Calculated properties

Zn$_2$AsI(211) slab (I-42d, #122)
functional: r²SCAN
surface energy per unit area: 0.42 J/m²

Li$_2$PbHfF$_8$ (I-4, #82), gap: HSE06, wavelength: 589, thickness: 500
functional: r2SCAN with spin-orbit coupling, by independent particles and with the shift to HSE06's gap, where absorption reaches 1 per μm
remark: by direct transitions alone, 0.05 eV above the indirect gap
optical absorption edge (taken at α = 1 μm⁻¹, SOC included): 6.63 eV